DFT results

r²SCAN predicts that Ba9SrCa2 (P4/mmm) has a DOS within ~0.4 eV of EF of 1.402 states/eV per atom.
GGA-PBEsol gives the (100) surface of TiWSi4 (C2/m) (13.6 Å film) a workfunction of 4.6 eV.
MACE-MPA-0 (machine-learned potential) gives Ba5Mg (C2/m) a V/N of 56 Å^3/atom.
PET-OMat-S (machine-learned potential) gives the (11-20) surface of KTe (P63/mmc) (13.9 Å film) a specific surface energy of 0.2 J m-2.
GGA-PBEsol gives a neutral Mg-on-Ta antisite in Mg4Ta3MnN8 (R-3m) (32-atom cell) a DOS within ~0.4 eV of EF of 0.243 states/eV per atom, a spin polarisation in the vicinity of the Fermi level of -35.08 %, a total spin magnetic moment of the cell of 4.257 μB and a maximum local spin moment of 2.267 μB.
HISS gives the (100) surface of Y8RuCu2 (C2/m) (8.1 Å film) a DOS within ~0.2 eV of EF of 0.730 states/eV per atom.
optB86b-vdW gives hexagonal Ca₂Cu₂PAs (P6̄m2) a DOS within ~0.2 eV of EF of 0.151 states/eV per atom.
HSE predicts that arsenic at the tin position in orthorhombic La₅AuSn₂ (Pbam) (sublattice concentration 1/8) has a DOS within ~0.4 eV of EF of 0.736 states/eV per atom.
GFN1-xTB (tight binding) predicts that monoclinic Bi₄STe₄Se (Cm) has an isotropic shear modulus μ (Hill approximation) of 25.75 GPa, a Hill-averaged Young's modulus of 68.59 GPa, a highest Γ-point phonon frequency of the simulation cell of 248.5 cm⁻¹, an energy of mixing ΔE_mix (reference states: Bi₄STe₅ and Bi₄SSe₅, both in space group Cm) of -10.70 meV per atom, a Hill-averaged Poisson ratio of 0.332 and a polycrystalline P-wave velocity of 3.424 km s⁻¹.
PET-OMat-S (machine-learned potential) gives orthorhombic La₄PtNi₃ (Pmm2) a formation energy per atom of -0.5 eV/atom.
GGA-PBEsol predicts that tetragonal MgZnS₂ (P4̄m2) (biaxially strained by +1.5% in the (001) plane) has a cell length a of 3.940 Å and a length of lattice vector c of 5.423 Å.
r2SCAN+SOC gives rhombohedral LaRh₆Se₈ (R3̄) a DOS within ~0.4 eV of EF of 0.425 states/eV per atom.
r²SCAN gives trigonal Cd₃Zn₅S₄Te₄ (P3m1) a cell length a of 4.172 Å and a length of lattice vector c of 27.79 Å.
GGA-PBEsol gives neutral hydrogen in an interstitial position in rhombohedral PtAgF₆ (R3̄) (32-site supercell, all Δμ = 0 relative to the elemental phases) an E_form of -1.6 eV.
r²SCAN predicts that hafnium at the chromium position in C15 NbCr₂ (Hf doping level: 6.25%) has a cell length a of 6.983 Å, an avg. dopant–NN distance (6 neighbors) of 2.598 Å and a volume change per atom of 2.992 %.
r2SCAN+D3(BJ) predicts that phosphorus at the sulfur position (site 1 of 3) in monoclinic PtTa₂S₆ (C2/m) (sublattice concentration 1/18) has a substitution energy of 1.8 eV.